Simulation summary

We ran r²SCAN on HSE06 geometries on a vanadium atom occupying a silicon lattice site in β-Si3N4 (charge 0, spin 1/2, about Cs symmetry, nucleus: N with 2 Si at 1.71 to 1.72 Å and 1 V at 1.84 Å, 1.84 Å from the atom with the most spin, mean of 3 alike) (remark: in a test radical the isotropic part was over 25% off the all-electron value) and found that its ¹⁴N isotropic hyperfine coupling constant is -5.76 MHz and its ¹⁴N anisotropic hyperfine constant b (A∥ = a + 2b) is -1.50 MHz.